DFT results

GaMo<sub>2</sub>C MAX phase, +2% biaxial strain parallel to (0001); TASK; computed bandgap energy: 0.0 eV; vs experimental value: unstrained GaMo2C (MAX phase, P63/mmc): band gap = 0 eV (a metal, no gap)
GaTlF<sub>4</sub> (#123); HSE (remark: doubtful: two programs disagree under PBEsol); computed bandgap energy: 5.7 eV
Sc4HfZrN4 (C2/m); LDA (remark: doubtful: it includes the strain energy of another functional's geometry); formation energy from the elements: -1.8 eV per atom
TlCs<sub>2</sub>Cl<sub>3</sub> (#71); r²SCAN; V/N: 39 Å3/atom